Task: estimate the HSE06 hybrid DFT result for a Sc–Zr defect pair (Sc_Al–Zr_Al) in w-AlN (charge -1, spin 1, about Cs symmetry, nucleus: N with 2 Al at 1.80 Å, 1 Zr at 2.09 Å and 1 Sc at 2.12 Å, 2.09 Å from the atom with the most spin).
Answer: isotropic ¹⁴N hyperfine coupling a -2.54 MHz, axial ¹⁴N hyperfine coupling b (A∥ = a + 2b) -0.83 MHz, net spin on the atom (in its Voronoi cell) 0.085 electrons, net s spin on the atom (in its PAW sphere) -0.002 electrons and net p spin on the atom (in its PAW sphere) 0.001 electrons

Q: What does HSE06 hybrid DFT give for Fe on Ga's site next to interstitial Be in wurtzite GaN (P63mc) (charge +1, spin 2, about Cs symmetry, nucleus: N with 1 Be at 1.65 Å, 3 Ga at 1.98 to 2.03 Å and 1 Fe at 2.19 Å, 2.19 Å from the atom with the most spin, mean of 2 alike)?
A: The isotropic ¹⁴N hyperfine coupling a is 4.06 MHz, the axial ¹⁴N hyperfine coupling b (A∥ = a + 2b) is 0.75 MHz, the net spin on the atom (in its Voronoi cell) is 0.051 electrons, the net s spin on the atom (in its PAW sphere) is 0.006 electrons and the net p spin on the atom (in its PAW sphere) is 0.028 electrons.